crystal  space group  system  method  remark  result
MgMnS₂  Cm, no. 8  (010) slab, 7.3-Å-thick slab  PBE  not the ground state  largest spin moment on one atom 4.185 μB
ordered Sr₀.₂₅Ca₀.₇₅O  C2/m, no. 12  (010) slab, 6.9-Å-thick slab  PBEsol  -  mean distance to the nearest neighbour 2.233 Å; distance between the film's outermost nuclei 5.320 Å; shortest distance between two atoms 2.201 Å
YInN₂  P4/mmm, no. 123  (110) slab, 4.8-Å-thick slab  r2SCAN  doubtful  density of states within about 0.2 eV of the Fermi level 0.070 states/eV per atom
Ge5C  Imm2  (100) surface, 5.7 Å film  RPBE  -  density of states within about 0.2 eV of the Fermi level 0.402 states/eV per atom